Calculated properties

With PBE+D3(BJ), we obtain for MgZnSe2 (Pmc21) a calculated direct band gap of 1.954 eV.
With SCAN, we obtain for lithium fluoride (LiF) a calculated direct band gap of 10.37 eV. In experiments on LiF (Fm-3m), the band gap is 13.6 eV (direct, at zone centre).
Calculations on Cs2Na2PBr (P4mm, No. 99) with HSE06@PBE yield a calculated direct band gap of 1.042 eV.
Calculations on Zn4GeSiO8 (I-4, No. 82) with HSE06@PBE yield a calculated direct band gap of 4.359 eV.
Calculations on Ga8Te3Se3S2 (Cm, No. 8) (under uniaxial strain of +1.5% in the [010] direction) with PBE+D3 yield a calculated direct band gap of 0.482 eV.
With HSEsol, we obtain for stannite-type CZGeS a calculated direct band gap of 1.577 eV. Experimentally, it has a band gap of 2.25 eV (stannite, 300 K, direct).
Calculations on LuGa2AlO6 (R3, No. 146) with PBE0@PBE yield a calculated direct band gap of 5.981 eV.
Calculations on CaHBr (P4/nmm) (+1% biaxial strain in the (001) plane) with GW (G0W0@PBE) yield a calculated direct band gap of 6.097 eV.